DFT results

Crystal & Case & Functional & Remark & ΔE per molecule added, θ = 2 → 2.6 nm⁻² [eV] \\
\hline
bare Mo(110) & inhibitor layer of trimethoxy(propyl)silane (bound by Si(nPr)(OMe)3 → SiC5H13O2* + CH2O* + ½ H2), 1.54 nm² cell & rev-vdW-DF2//r²SCAN+rVV10 & r2SCAN+rVV10 missed its lab check on layers' densities and losses; its electronic state is in doubt; the first product reacted further & 1.06 \\